DFT results

| Compound | Functional | Remark | Result |
|---|---|---|---|
| film of P63/mmc Zn(0001) on P63/mmc BN(0001) | r2SCAN+rVV10 | this method failed a lab check: work of separation | separation work 0.394 J/m^2 |
| film of Fm-3m GeTe(100) on Cmcm CaSO4(010), coincidence cell 2 | r2SCAN+rVV10 | - | separation work 0.219 J/m^2; shortest interatomic distance across the interface 2.90 angstrom; dipole potential step across the interface 0.0696 eV |